DFT results

1. wurtzite GaN (#186), Zn in an interstitial position, neutral, 1e20 defects/cm³, averaged over directions: HSE06 (partly with r²SCAN force constants) + T-matrix and Boltzmann transport (remark: the same calculation in r2SCAN missed its lab check) lattice thermal conductivity at 300 K with a boundary scattering length of 20 nm 14.4 W/(m·K), lattice thermal conductivity at 300 K with a boundary scattering length of 100 nm 28.5 W/(m·K), lattice thermal conductivity at 300 K with a boundary scattering length of 1000 nm 52.4 W/(m·K)